Calculated properties

- LiAgAu2Ti2O6 in C2/m: hybrid DFT (HSE06) theoretical E_gap 1.71 eV
- palladium fluoride (PdF2) in Pbcn: hybrid DFT (HSE06) theoretical E_gap 3.41 eV
- Co-Be compound CoBe2 in Cmmm: DFT (r2SCAN) theoretical E_gap 0.00 eV
- WSi2P4 in P63/mmc: r2SCAN+rVV10 theoretical E_gap 0.87 eV
- copper tantalum telluride (Cu3TaTe4) in P-43m: hybrid DFT (HSE06) theoretical E_gap 1.72 eV
- Zr3In2N2 in P-3m1: DFT (r2SCAN) theoretical E_gap 0.00 eV
- (NH4)8(BrO4)(IO4)7 in C2: HSE06+D3 theoretical E_gap 4.62 eV
- Ta3V2BeSi3 in P63/mcm: DFT (LDA) theoretical E_gap 0.00 eV
- Si24O48(O2) in P4/mmm: hybrid DFT (HSE06) theoretical E_gap 5.25 eV
- gamma-CuI in F-43m: hybrid DFT (HSE06) theoretical E_gap 2.67 eV; vs experiment: band gap = 3.1 eV (γ, direct)
- CuBO2 in I-42d: hybrid DFT (HSE06) theoretical E_gap 2.90 eV
- palladium gallium aluminum oxide (PdGa5Al3O14) in P1: DFT (r2SCAN) theoretical E_gap 1.85 eV
- ZnInGa2As3Te in Pmn21: r2SCAN+rVV10 theoretical E_gap 0.61 eV
- B3 AlAs: hybrid DFT (HSE06) theoretical E_gap 2.09 eV; vs experiment: band gap = 2.16 eV (approximate)
- CsKNaTlF6 in P-1: HSEsol theoretical E_gap 5.67 eV
- calcium bismuth aluminum oxide (Ca3Bi2Al2O3) in R32: hybrid DFT (HSE06) theoretical E_gap 1.98 eV
- Ga2B2O5 in C2/c: hybrid DFT (HSE06) theoretical E_gap 5.21 eV
- Os3As2S4 in P21/c: r2SCANh theoretical E_gap 0.75 eV
- LiPbCu15Zn7Sn8S32 in P1: r2SCANh theoretical E_gap 1.17 eV
- aluminum sulfide (AlS) in P63/mmc: GW (G0W0 from r2SCAN) theoretical E_gap 2.78 eV
- C12As4N12BrF31 in P1: HSE06+D3 theoretical E_gap 4.89 eV
- In4SbAsP2 in C2: hybrid DFT (HSE06) theoretical E_gap 0.81 eV
- gold scandium selenide (AuScSe2) in R-3m: r2SCAN+rVV10 theoretical E_gap 0.85 eV
- Al2(AsO4)(PO4) in P3221: DD-r2SCANH with spin-orbit coupling theoretical E_gap 9.48 eV
- hafnium tungsten nitride (HfW2N4) in Pnnm: DFT (r2SCAN) theoretical E_gap 0.00 eV
- Ba3Sr3Be2O8 in P1: DFT (r2SCAN) theoretical E_gap 3.42 eV
- Zr2O3Te in Pca21: r2SCAN+rVV10 theoretical E_gap 0.87 eV
- zinc indium tantalum oxide (Zn2InTaO6) in R3: hybrid DFT (HSE06) theoretical E_gap 4.65 eV
- cesium palladium oxide (Cs2PdO2) in I4/mmm: hybrid DFT (HSE06) theoretical E_gap 2.07 eV
- MgIn2Al6As8Te in Cmc21: hybrid DFT (HSE06) theoretical E_gap 2.08 eV
- In2GeTe in P-4m2: r2SCAN+rVV10 theoretical E_gap 0.23 eV
- Ba2AlPS2 in Pnma: hybrid DFT (HSE06) theoretical E_gap 1.87 eV